[r2SCAN+rVV10] A-Nd2O3(01-11) covered by orthorhombic IrGe(001) (remark: this method failed a lab check: work of separation): work of separation per unit area = 1.18 J m-2
[r2SCAN+rVV10 with HSE06 band edges] Pm-3m CsPbF3(100) on P-6m2 InSe(0001): valence-band offset (CsPbF3 minus InSe) = 1.37 eV, conduction-band offset (CsPbF3 minus InSe) = 3.03 eV
[r2SCAN+rVV10] orthorhombic ZnCl2(010) covered by CsCl-type VTc(110): shortest distance across the interface = 2.36 Å, interface dipole barrier = 0.103 eV
[r2SCAN+rVV10] Pn-3m SiC2N4(110) on I-42d CuInS2(110): work of separation per unit area = 0.365 J m-2, shortest distance across the interface = 2.12 Å, interface dipole barrier = -0.205 eV
[r2SCAN+rVV10 with HSE06 band edges] Nowotny–Juza LiZnP(110)/cubic TbNiSb(110) interface (remark: 4f levels left out): valence-band offset (LiZnP minus TbNiSb) = -0.530 eV, conduction-band offset (LiZnP minus TbNiSb) = 0.874 eV
[r2SCAN+rVV10] Cu(001) in contact with HfC(001): interface separation energy = 2.53 J m-2, work of adhesion (limited to the metal's work of cohesion) = 2.53 J m-2, wetting angle θ = 75.3 degrees, interfacial spacing d = 2.10 Å
[r2SCAN+rVV10] Pnma MoO3(100) on R-3m LaCuO2(01-12): work of separation per unit area = 0.579 J m-2, shortest distance across the interface = 2.53 Å, interface dipole barrier = 1.95 eV
[r2SCAN+rVV10] Fm-3m TaC(100) on Pnma BeAl2O4(100): shortest distance across the interface = 2.05 Å, interface dipole barrier = -0.0717 eV
[DFT-r2SCAN] Zr4Co2In5 in P2/m, monoclinic: density ρ = 7.86 g cm⁻³, decomposition energy (negative if stable) = -8 meV/atom, atomisation energy per atom = 4.42 eV per atom, total DOS at the Fermi energy = 0.34 per eV per atom
[r2SCAN+rVV10] orthorhombic perovskite YScO3(001) covered by rhombohedral CaCN2(11-20): work of separation per unit area = 1.51 J m-2, shortest distance across the interface = 2.18 Å, interface dipole barrier = -1.08 eV
[r2SCAN+rVV10 with HSE06 band edges] P42/mnm Ti2N(111) on F-43m GaP(110) (remark: this method failed a lab check: a barrier's change between two metals on one substrate): n-type barrier height = 1.01 eV, p-type barrier height = 1.20 eV
[HSE06 + spin-orbit coupling] GaAs/In0.375Al0.625P interface, pseudomorphic on In0.375Al0.625P(110): conduction-band offset (In0.375Al0.625P minus GaAs) = 0.00656 eV, valence-band offset (GaAs minus In0.375Al0.625P) = 0.848 eV, computed bandgap of GaAs = 1.35 eV, computed bandgap of In0.375Al0.625P = 2.20 eV
[r2SCAN+rVV10 with HSE06 band edges] Mo0.75W0.25Se2/HfS2 bilayer (remark: this method failed a lab check: barrier for holes): valence-band offset (HfS2 minus Mo0.75W0.25Se2) = -1.32 eV
[r2SCAN+rVV10] P63/mmc InGaO3(0001) on P-3m1 Nd2O3(0001): work of separation per unit area = 1.34 J m-2, shortest distance across the interface = 1.84 Å, interface dipole barrier = -0.683 eV
[r2SCAN with hybrid band edges] a-Ba0.7La0.3O1.15/GaN insulator-semiconductor interface (remark: a learned potential made the glass): valence band offset (barrier for holes) = -0.196 eV
[r2SCAN+rVV10] trigonal SiO2(10-10) covered by cubic K2Pt(110): shortest distance across the interface = 2.22 Å